LiCoF₄ [#14], uniaxial strain ε = -1% along [100] by MACE-MPA-0 (machine-learned potential) (remark: not the ground state) => energy relative to the unstrained cell 0.191 meV/atom, uniaxial stress, positive in tension -0.547 GPa
Sn2SiGeO8 [Immm], -0.75% biaxial strain in the (001) plane by PET-MAD-S 1.6 (machine-learned potential) => energy relative to the unstrained cell 2.699 meV/atom, mean in-plane stress, positive in tension -5.636 GPa
Ga₃Al₃As₅Sb [#156], ε_biax = +2% in the (0001) plane by GFN1-xTB (tight binding) => energy relative to the unstrained cell 6.775 meV/atom, mean in-plane stress, positive in tension 2.239 GPa
CdTe, ε_biax = -0.75% in the (001) plane by PBEsol+D3 => energy relative to the unstrained cell 0.533 meV/atom, mean in-plane stress, positive in tension -0.310 GPa
Al₂AsSb [#156], ε_biax = -1% in the (0001) plane by PET-OMat-S (machine-learned potential) => energy relative to the unstrained cell 2.209 meV/atom, mean in-plane stress, positive in tension -1.311 GPa
FeSi-type RuSi [P213], +3% uniaxial strain along [111] by vdW-DF-cx => energy relative to the unstrained cell 12.10 meV/atom, uniaxial stress, positive in tension 9.615 GPa
CdHgZn2S4 [P3m1], -1.2% biaxial strain in the (0001) plane by Stillinger-Weber (force field) => energy relative to the unstrained cell 2.887 meV/atom, mean in-plane stress, positive in tension -1.736 GPa
GeSi₂O₆ [#21], uniaxial strain ε = +1.6% along [001] by PBEsol => energy relative to the unstrained cell 0.880 meV/atom, uniaxial stress, positive in tension 1.232 GPa
ScGaN2 [R-3m], +1% biaxial strain in the (10-10) plane by r2SCAN => energy relative to the unstrained cell 2.493 meV/atom, mean in-plane stress, positive in tension 3.879 GPa
Ga₆PNAs₃Sb [#8], ε_biax = -0.5% in the (010) plane by MACE-MPA-0 (machine-learned potential) => energy relative to the unstrained cell 0.412 meV/atom, mean in-plane stress, positive in tension -0.621 GPa
Cu₃In₂GaSe₆ [#115], ε_biax = +1% in the (001) plane by SevenNet-0 (machine-learned potential) => energy relative to the unstrained cell 0.816 meV/atom, mean in-plane stress, positive in tension 0.535 GPa
In₆PAs₅ [#8], ε_biax = -1.5% in the (100) plane by GFN1-xTB (tight binding) => energy relative to the unstrained cell 1.931 meV/atom, mean in-plane stress, positive in tension -0.756 GPa
CuInGeSe₄ [#82], +2% biaxial (001) strain at constant perpendicular cell length by PBEsol => energy relative to the unstrained cell 4.081 meV/atom
rutile SnO₂ [#136], ε_biax = +1% in the (001) plane by PBE => energy relative to the unstrained cell 1.896 meV/atom, mean in-plane stress, positive in tension 2.312 GPa
Li₈S₃O [#221], ε_biax = +2.25% in the (001) plane by PBEsol+D3(BJ) => energy relative to the unstrained cell 4.860 meV/atom, mean in-plane stress, positive in tension 2.623 GPa
SnF₂Br₂ [#65], ε_biax = -1.2% in the (010) plane by r²SCAN+D3(BJ) => energy relative to the unstrained cell 3.279 meV/atom, mean in-plane stress, positive in tension -1.636 GPa
CdZnSnO₄ [#74], uniaxial strain ε = -4.5% along [100] by PBEsol => energy relative to the unstrained cell 10.14 meV/atom, uniaxial stress, positive in tension -5.500 GPa
CuInTe₂ [#12], ε_biax = +0.5% in the (100) plane by MACE-MPA-0 (machine-learned potential) => energy relative to the unstrained cell 0.249 meV/atom, mean in-plane stress, positive in tension 0.310 GPa
CdMgC2S6 [R-3], -0.5% biaxial strain in the (0001) plane by PET-MAD-S 1.6 (machine-learned potential) => energy relative to the unstrained cell 0.342 meV/atom, mean in-plane stress, positive in tension -0.565 GPa
La₂ScAlO₆ [#148], ε_biax = -1.6% in the (0001) plane by SCAN => energy relative to the unstrained cell 8.087 meV/atom, mean in-plane stress, positive in tension -6.534 GPa
LuGaO₃ [#194], ε_biax = -1.6% in the (11-20) plane by PET-MAD-S 1.6 (machine-learned potential) => energy relative to the unstrained cell 5.364 meV/atom, mean in-plane stress, positive in tension -4.489 GPa
HfV₄C₃ [#194], uniaxial strain ε = +1% along [0001] by GFN1-xTB (tight binding) (remark: doubtful: it relaxed to a cell whose proportions differ from the given one's by over 8%) => energy relative to the unstrained cell 0.818 meV/atom, uniaxial stress, positive in tension 2.060 GPa
IrPdGeSi [Pm], +2.4% biaxial strain in the (100) plane by MACE-MPA-0 (machine-learned potential) => energy relative to the unstrained cell 14.21 meV/atom, mean in-plane stress, positive in tension 5.896 GPa
GeSi₃O₈ [#150], +2% biaxial (0001) strain at constant perpendicular cell length by MACE-MPA-0+D3(BJ) (machine-learned potential) => energy relative to the unstrained cell 2.994 meV/atom, mean in-plane stress, positive in tension 1.395 GPa
WMoO₆ [#38], ε_biax = +1% in the (001) plane by PBEsol => energy relative to the unstrained cell 2.477 meV/atom, mean in-plane stress, positive in tension 2.853 GPa
NiO [Fm-3m], -0.8% biaxial strain in the (110) plane by rigid-ion Morse (force field) (remark: not the ground state) => energy relative to the unstrained cell 1.446 meV/atom, mean in-plane stress, positive in tension -3.187 GPa
Cd2SSe [R3m], +3% biaxial strain in the (0001) plane by PBEsol => energy relative to the unstrained cell 12.94 meV/atom, mean in-plane stress, positive in tension 2.685 GPa
LaLuAl2O6 [Pmma], -3.6% biaxial strain in the (010) plane by SevenNet-0 (machine-learned potential) => energy relative to the unstrained cell 36.28 meV/atom, mean in-plane stress, positive in tension -16.00 GPa
HfTa₂C₃ [#164], uniaxial strain ε = -1% along [1-100] by SevenNet-0 (machine-learned potential) => energy relative to the unstrained cell 1.064 meV/atom, uniaxial stress, positive in tension -2.915 GPa
CuI, sheet, -3% uniaxial strain in its plane, at right angles to a shortest lattice vector by PBE => energy relative to the unstrained cell 3.684 meV/atom, uniaxial stress, positive in tension -1.002 N/m
perovskite KZnF₃, uniaxial strain ε = -2% along [001] by PBE+D3 => energy relative to the unstrained cell 1.631 meV/atom, uniaxial stress, positive in tension -1.931 GPa
Ge₂STe [#160], ε_biax = +1% in the (10-10) plane by PBE => energy relative to the unstrained cell 0.858 meV/atom, mean in-plane stress, positive in tension 0.550 GPa